Task: estimate the r2SCAN+rVV10 result for W$_2$B$_3$ in #166.
Answer: total magnetic moment per atom 0.00 μ_B/atom

Q: What does HSE06 give for PbS2 in P2?
A: The calculated smallest valence-to-conduction band separation at the same k-point is 1.32 eV.

Q: What does r2SCAN give for VB$_4$ in #58?
A: The hyperbolic bandwidth is 0.00 eV, the chroma √(a*² + b*²) is 2, the CIELAB lightness is 75, the CIE a* is -2, the b* component in CIE L*a*b* color space is -1 and the minimum plasma energy over polarizations is 4.02 eV.

Q: What does r2SCAN+rVV10 give for Cd$_2$AsI in #55?
A: The r2SCAN-BTE phonon thermal conductivity at 300 K, maximised over all directions is 0.97 W m⁻¹ K⁻¹.

Q: What does r2SCAN give for CoNi$_3$H$_6$ in #146 (without spin polarization)?
A: The atomic volume is 6.0 A^3/atom.

Task: estimate the HSE06 result for ZnAl$_{10}$O$_{16}$ in #160.
Answer: BTE-calculated a-axis lattice thermal conductivity κ$_L$ at T = 300 K at the HSE06 level 21.66 W m⁻¹ K⁻¹, b-axis lattice thermal conductivity at 300 K (HSE06, phonon BTE) 21.66 W m⁻¹ K⁻¹, phonon thermal conductivity along c at 300 K from Boltzmann transport calculations with the HSE06 hybrid functional 21.46 W m⁻¹ K⁻¹, phonon MFP at 50% of cumulative κ$_L$ at 300 K from the HSE06 Boltzmann transport equation 107.7 nm, Tr(κ$_L$)/3 of the isotope-pure crystal at 300 K from the phonon Boltzmann equation with HSE06 22.15 W m⁻¹ K⁻¹ and 4-phonon scattering normalised by total scattering for heat-transporting modes at 300 K (phonon Boltzmann equation, HSE06 hybrid DFT) 2.2 %

Q: What does r2SCAN give for the (201) surface of LaIrO3 in Pnma?
A: The surface formation energy is 1.40 J/m².

Task: estimate the r2SCAN result for ZrWRe$_2$N$_6$ in #5 (temperature: 300) (remark: without scattering by electrons).
Answer: r2SCAN-BTE phonon thermal conductivity at 300 K, maximised over all directions 72.62 W m⁻¹ K⁻¹, isotope-pure κ$_{ph}$ at T = 300 K, averaged over directions (BTE, r2SCAN) 59.51 W m⁻¹ K⁻¹, r2SCAN-BTE κ$_l$ ∥ a at 300 K 66.58 W m⁻¹ K⁻¹, κ$_{lat}$,b (300 K, BTE, r2SCAN) 72.62 W m⁻¹ K⁻¹ and κ$_{ph}$ ∥ c (300 K, BTE, r2SCAN) 33.42 W m⁻¹ K⁻¹

Task: estimate the r2SCAN result for PmNi$_3$Ge$_2$ in #191.
Answer: mass density 8.51 g cm⁻³, energy relative to the most stable decomposition products 97 meV per atom and total DOS at the Fermi energy 0.59 per eV per atom

Task: estimate the PBEsol result for HfTaGe$_2$As$_2$ in #99.
Answer: atomic volume 17.3 A^3/atom

Task: estimate the r2SCAN result for Fe$_5$O$_8$ in #36.
Answer: E$_f$ -1.57 eV atom⁻¹

Q: What does r2SCAN give for GaAl3Se6 in P6?
A: The total magnetic moment per atom is 0.00 μ_B/atom.

Task: estimate the r2SCAN+rVV10 result for Ga$_2$OF$_4$ in #2.
Answer: E$_f$ -2.72 eV atom⁻¹

Q: What does r2SCAN give for LaSeS in P21/c?
A: The shear modulus of elasticity is 41 GPa and the elastic modulus is 102 GPa.

Q: What does r2SCAN's bands fitted to HSE06's (with spin-orbit coupling) give for NaSbTeSe in #160 (temperature: 900, bands: hse06, carriers: holes, doping: 19)?
A: The band gap used in the calculation (HSE06 with spin-orbit coupling) is 1.13 eV.

Task: estimate the r2SCAN+rVV10 result for Te$_2$Se in #5 (temperature: 300).
Answer: κ$_{ph}$ ∥ c (300 K, BTE, r2SCAN) 2.86 W m⁻¹ K⁻¹

Q: What does r2SCAN give for Os$_4$Ge$_3$Si in #146?
A: The mass density is 14.48 g cm⁻³, the energy relative to the most stable decomposition products is 137 meV per atom and the E$_{coh}$ is 6.09 eV atom⁻¹.

Task: estimate the LDA result for NbB$_2$ in #141.
Answer: bulk modulus B 318 GPa

Task: estimate the full matrix elements in PBEsol, on HSE06's bands result for half-Heusler TiCoSb (carriers: holes).
Answer: full-matrix-element hole mobility 55 cm² V⁻¹ s⁻¹

Q: What does r2SCAN give for MgCo in Fd-3m?
A: The E$_f$ is 0.04 eV atom⁻¹.

Q: What does r2SCAN+rVV10 give for the (102) surface plane of BaMgBi$_2$ in #139?
A: The surface formation energy is 0.65 J/m².

Task: estimate the r2SCAN result for the (11-20) surface of ZrNb6 in R-3.
Answer: surface formation energy 2.16 J/m²

Task: estimate the PBEsol with the coupling to phonons result for HfNb$_6$Mo$_5$ in #156.
Answer: Sommerfeld coefficient 36.15 mJ/(mol K²)

Task: estimate the rev-vdW-DF2 result for BaIn2Te2 in R-3m.
Answer: E$_f$ -0.84 eV atom⁻¹

Q: What does r2SCAN give for AgAs$_2$ in #14?
A: The mass density is 6.24 g cm⁻³, the energy relative to the most stable decomposition products is 33 meV per atom and the E$_{coh}$ is 2.84 eV atom⁻¹.

Task: estimate the r2SCAN result for VO$_2$ in #102.
Answer: E$_f$ -2.63 eV atom⁻¹
When VO2 (P21/c) is measured, the formation enthalpy is -172 kcal/mol (298 K).

Task: estimate the r2SCAN+D4 result for LaBiTe in P4/nmm.
Answer: atomic volume 32.7 A^3/atom

Task: estimate the HSEsol result for BaAl$_4$Se$_7$ in #7.
Answer: E$_f$ -1.27 eV atom⁻¹

Q: What does r2SCAN give for MgAl$_2$Ti$_3$O$_{10}$ in #2?
A: The atomic volume is 10.0 A^3/atom.

Task: estimate the Meep, on r2SCAN result for Pd$_7$Au$_2$O$_{10}$ in #80 (gap: HSE06, wavelength: 193, period: 100, width: 30, height: 150).
Answer: WGP extinction ratio at 193 nm 27.0 dB and wire-grid transmission for the passed polarisation at 193 nm 28 %

Task: estimate the r2SCAN result for Ti$_4$TaN$_5$ in #194.
Answer: bulk modulus B 308 GPa

Task: estimate the r2SCAN+D4 result for CdSiTe$_3$ in #162.
Answer: bulk modulus B 23 GPa